1. Ta2W2Mo3 (C2/m): DFT-PBEsol calculated band gap 0.00 eV
2. Pb2TeSe (110) surface (Pmc2_1), film 6.4 angstroms in thickness: DFT (LDA) valence band maximum below the vacuum level 4.80 eV
3. CdAs2O6 (cadmium metaarsenate) (P-31m), (11-20) surface, film 4.9 angstroms in thickness: SevenNet-l3i5+D3(BJ) (machine-learned potential) γ_surf 0.97 J m-2
4. B2 LiPd: DFT-PBEsol E_form -0.36 eV per atom